Simulation summary

amorphous In-Ga-Zn oxide (In:Ga:Zn = 2:1:3), O atom (bonded to 2 In and 1 Ga; 1.49 Å from the defect) at interstitial H (charge +1; as a hydroxyl; nearest metals Zn at 2.4 Å, Zn at 2.5 Å, In at 2.5 Å, Ga at 2.7 Å and In at 2.7 Å); DFT-r2SCAN (remark: such values missed their lab check; a learned potential made the glass; includes a lasting rearrangement of the glass); ¹⁷O QCC (C_Q): 2.32 MHz; EFG asymmetry parameter η: 0.58
amorphous indium gallium zinc oxide with an atomic ratio of In:Ga:Zn = 2:3:1, O atom (neighbours Ga at 1.86 Å (which has 4 O), In at 2.04 Å (5 O), In at 2.31 Å (5 O); 1.98 Å from the defect) at an O vacancy (charge +2; the missing O was bonded to 1 In and 2 Ga; nearest metals Ga at 2.2 Å, In at 2.2 Å, Ga at 2.8 Å, Zn at 3.0 Å and In at 3.1 Å); DFT-r2SCAN (remark: such values missed their lab check; a learned potential made the glass); ¹⁷O QCC (C_Q): 6.73 MHz; EFG asymmetry parameter η: 0.12
a-In-Zn-O (cation ratio In:Zn = 2:1), O atom (bonded to 3 In and 2 Zn; to 3 In and 1 Zn without the defect; 3.93 Å from the defect) at an O vacancy (charge +2; the missing O was bonded to 2 In and 2 Zn; nearest metals Zn at 2.0 Å, In at 2.2 Å, Zn at 2.3 Å, In at 2.4 Å and In at 3.6 Å); LAK on r²SCAN geometries (remark: such values missed their lab check; a learned potential made the glass; includes a lasting rearrangement of the glass); ¹⁷O QCC (C_Q): -1.57 MHz
amorphous In-Ga-Zn oxide (In:Ga:Zn = 10:1:1), O atom (bonded to 2 In and 1 Ga; 2.70 Å from the defect) at interstitial H (charge -1; as a hydroxyl; nearest metals In at 2.5 Å, In at 2.6 Å, In at 2.7 Å, In at 2.7 Å and In at 3.0 Å); LAK on r²SCAN geometries (remark: such values missed their lab check; a learned potential made the glass; it may ionize in a larger cell; metals trap two of the electrons, and in HSE06 such forms are almost never as stable as charge +1; includes a lasting rearrangement of the glass); ¹⁷O QCC (C_Q): -3.13 MHz
amorphous In-Zn oxide (In:Zn = 5:1), O atom (bonded to 4 In; 2.86 Å from the defect) at an O vacancy holding two H (charge 0; as two H on metals; the missing O was bonded to 2 In and 1 Zn; nearest metals Zn at 2.0 Å, In at 2.2 Å, In at 2.5 Å, Zn at 2.7 Å and In at 3.5 Å); HSE06 on r²SCAN geometries (remark: such values missed their lab check; a learned potential made the glass; includes a lasting rearrangement of the glass); ¹⁷O QCC (C_Q): 4.82 MHz
a-Ga-Zn-O (cation ratio Ga:Zn = 5:1), O atom (bonded to 3 Ga; 3.12 Å from the defect) at an O vacancy holding one H (charge +1; as H on metal; the missing O was bonded to 3 Ga; nearest metals Ga at 1.6 Å, Ga at 2.0 Å, Ga at 3.0 Å, Ga at 3.1 Å and Zn at 3.3 Å); DFT-r2SCAN (remark: such values missed their lab check; a learned potential made the glass; includes a lasting rearrangement of the glass); ¹⁷O QCC (C_Q): 6.17 MHz; EFG asymmetry parameter η: 0.33
amorphous In-Ga oxide (In:Ga = 1:2), O atom (bonded to 1 In and 2 Ga; 3.60 Å from the defect) at an O vacancy holding one H (charge -1; as H on metal; the missing O was bonded to 1 In and 2 Ga; nearest metals Ga at 1.5 Å, In at 1.6 Å, Ga at 2.3 Å, Ga at 3.3 Å and In at 3.4 Å); LAK on r²SCAN geometries (remark: such values missed their lab check; a learned potential made the glass; metals trap two of the electrons, and in HSE06 such forms are almost never as stable as charge +1); ¹⁷O QCC (C_Q): 5.12 MHz
amorphous Ga-Zn oxide (Ga:Zn = 1:1), O atom (bonded to 2 Ga and 1 Zn; 1.96 Å from the defect) at an O vacancy (charge +2; the missing O was bonded to 2 Ga and 1 Zn; nearest metals Ga at 2.0 Å, Ga at 2.1 Å, Zn at 2.5 Å, Ga at 3.3 Å and Ga at 3.4 Å); HSE06 on r²SCAN geometries (remark: such values missed their lab check; a learned potential made the glass); ¹⁷O QCC (C_Q): 6.71 MHz
amorphous indium gallium zinc oxide with an atomic ratio of In:Ga:Zn = 5:1:6, O atom (bonded to 1 In, 1 Ga and 2 Zn; 2.85 Å from the defect) at an O vacancy (charge 0; the missing O was bonded to 2 In and 2 Zn; nearest metals In at 1.6 Å, In at 1.9 Å, Zn at 2.3 Å, Zn at 2.7 Å and Zn at 2.9 Å); LAK on r²SCAN geometries (remark: such values missed their lab check; a learned potential made the glass); ¹⁷O QCC (C_Q): -1.89 MHz
a-In-Ga-O (cation ratio In:Ga = 1:5), O atom (bonded to 1 In and 2 Ga at 1.85 to 2.09 Å), melt-quench model no. 6, without defects; LAK on r²SCAN geometries (remark: such values missed their lab check; a learned potential made the glass); ¹⁷O QCC (C_Q): 5.60 MHz
amorphous In-Ga-Zn oxide (In:Ga:Zn = 1:4:1), O atom (bonded to 3 Ga at 1.85 to 1.94 Å), defect-free, quenched sample 5; LAK on r²SCAN geometries (remark: such values missed their lab check; a learned potential made the glass); ¹⁷O QCC (C_Q): 3.78 MHz
amorphous indium gallium zinc oxide with an atomic ratio of In:Ga:Zn = 1:3:2, O atom (bonded to 1 In, 1 Ga and 1 Zn; 3.42 Å from the defect) at interstitial H (charge +1; as a hydroxyl; nearest metals Ga at 2.4 Å, In at 2.6 Å, Ga at 2.7 Å, Zn at 2.9 Å and Ga at 3.2 Å); LAK on r²SCAN geometries (remark: such values missed their lab check; a learned potential made the glass); ¹⁷O QCC (C_Q): 4.98 MHz
amorphous indium gallium zinc oxide with an atomic ratio of In:Ga:Zn = 3:1:1, O atom (bonded to 2 In, 1 Ga and 1 Zn; 3.17 Å from the defect) at an O vacancy (charge 0; the missing O was bonded to 4 In; nearest metals In at 1.8 Å, In at 1.9 Å, In at 2.3 Å, In at 2.8 Å and Zn at 3.8 Å); HSE06 on r²SCAN geometries (remark: such values missed their lab check; a learned potential made the glass; the structure isn't a minimum in HSE06; includes a lasting rearrangement of the glass); ¹⁷O QCC (C_Q): 1.69 MHz
amorphous In-Zn oxide (In:Zn = 1:5), O atom (bonded to 2 In and 1 Zn; to 3 In and 1 Zn without the defect; 2.39 Å from the defect) at an O vacancy (charge +2; the missing O was bonded to 3 In and 1 Zn; nearest metals In at 2.3 Å, In at 2.4 Å, In at 2.7 Å, Zn at 2.8 Å and Zn at 3.2 Å); DFT-r2SCAN (remark: such values missed their lab check; a learned potential made the glass); ¹⁷O QCC (C_Q): 6.60 MHz; EFG asymmetry parameter η: 0.11
a-In-Ga-O (cation ratio In:Ga = 1:1), O atom (bonded to 1 In and 2 Ga; 2.83 Å from the defect) at an O vacancy (charge 0; the missing O was bonded to 1 In and 2 Ga; nearest metals In at 1.3 Å, Ga at 1.6 Å, In at 3.5 Å, Ga at 3.5 Å and Ga at 3.5 Å); HSE06 on r²SCAN geometries (remark: such values missed their lab check; a learned potential made the glass; includes a lasting rearrangement of the glass); ¹⁷O QCC (C_Q): 5.81 MHz
amorphous InGaZnO4 (cooled at 270 K/ps), O atom (bonded to 2 In and 2 Zn; 3.38 Å from the defect) at an O vacancy holding one H (charge -1; as H on metal; the missing O was bonded to 1 In, 1 Ga and 2 Zn; nearest metals Ga at 1.7 Å, Zn at 1.9 Å, In at 2.1 Å, Zn at 2.2 Å and Zn at 3.4 Å); LAK on r²SCAN geometries (remark: such values missed their lab check; a learned potential made the glass; metals trap two of the electrons, and in HSE06 such forms are almost never as stable as charge +1); ¹⁷O QCC (C_Q): 2.00 MHz
a-Ga-Zn-O (cation ratio Ga:Zn = 1:5), O atom (bonded to 1 Ga and 3 Zn; 3.03 Å from the defect) at an O vacancy (charge +2; the missing O was bonded to 1 Ga and 2 Zn; nearest metals Zn at 2.0 Å, Zn at 2.7 Å, Ga at 2.7 Å, Zn at 2.8 Å and Zn at 3.0 Å); HSE06 on r²SCAN geometries (remark: such values missed their lab check; a learned potential made the glass; includes a lasting rearrangement of the glass); ¹⁷O QCC (C_Q): 2.96 MHz
a-Ga-Zn-O (cation ratio Ga:Zn = 1:2), O atom (bonded to 1 Ga and 2 Zn; 2.80 Å from the defect) at interstitial H (charge -1; as a hydroxyl; nearest metals Zn at 2.3 Å, Zn at 2.4 Å, Zn at 2.6 Å, Zn at 2.7 Å and Ga at 3.0 Å); DFT-r2SCAN (remark: such values missed their lab check; a learned potential made the glass; metals trap two of the electrons, and in HSE06 such forms are almost never as stable as charge +1; includes a lasting rearrangement of the glass); ¹⁷O QCC (C_Q): 5.70 MHz; EFG asymmetry parameter η: 0.50
amorphous Ga₂O₃, O atom (bonded to 3 Ga; 3.33 Å from the defect) at interstitial H (charge +1; as a hydroxyl; nearest metals Ga at 2.4 Å, Ga at 2.7 Å, Ga at 3.1 Å, Ga at 3.3 Å and Ga at 3.3 Å); DFT-r2SCAN (remark: such values missed their lab check; a learned potential made the glass); ¹⁷O QCC (C_Q): 4.76 MHz; EFG asymmetry parameter η: 0.51
amorphous In-Ga-Zn oxide (In:Ga:Zn = 1:2:1), O atom (bonded to 2 Ga and 1 Zn; 3.63 Å from the defect) at interstitial H (charge -1; as a hydroxyl; nearest metals Ga at 2.4 Å, Ga at 2.5 Å, In at 3.1 Å, Ga at 3.3 Å and Ga at 3.3 Å); HSE06 on r²SCAN geometries (remark: such values missed their lab check; a learned potential made the glass; metals trap two of the electrons, and in HSE06 such forms are almost never as stable as charge +1; includes a lasting rearrangement of the glass); ¹⁷O QCC (C_Q): 6.21 MHz
a-In-Ga-O (cation ratio In:Ga = 2:1), O atom (bonded to 1 In and 2 Ga; 3.42 Å from the defect) at an O vacancy (charge +2; the missing O was bonded to 2 In and 2 Ga; nearest metals Ga at 2.3 Å, Ga at 2.3 Å, In at 2.4 Å, In at 2.4 Å and In at 3.6 Å); LAK on r²SCAN geometries (remark: such values missed their lab check; a learned potential made the glass); ¹⁷O QCC (C_Q): 5.68 MHz
a-In-Zn-O (cation ratio In:Zn = 1:2), O atom (bonded to 2 In and 2 Zn; 3.29 Å from the defect) at interstitial H (charge +1; as a hydroxyl; nearest metals Zn at 2.4 Å, Zn at 2.5 Å, In at 2.7 Å, In at 2.7 Å and Zn at 3.0 Å); LAK on r²SCAN geometries (remark: such values missed their lab check; a learned potential made the glass); ¹⁷O QCC (C_Q): -1.74 MHz
amorphous In-Ga oxide (In:Ga = 3:1), O atom (bonded to 3 In and 1 Ga at 2.05 to 2.16 Å), defect-free, quenched sample 6; r²SCAN with semicore states (remark: such values missed their lab check; a learned potential made the glass); ¹⁷O QCC (C_Q): -1.80 MHz
amorphous In₂O₃, O atom (bonded to 4 In; 3.87 Å from the defect) at interstitial H (charge -1; as a hydroxyl; nearest metals In at 2.5 Å, In at 2.6 Å, In at 2.7 Å, In at 2.8 Å and In at 2.9 Å); DFT-r2SCAN (remark: such values missed their lab check; a learned potential made the glass; it may ionize in a larger cell; metals trap two of the electrons, and in HSE06 such forms are almost never as stable as charge +1; includes a lasting rearrangement of the glass); ¹⁷O QCC (C_Q): 1.97 MHz; EFG asymmetry parameter η: 0.38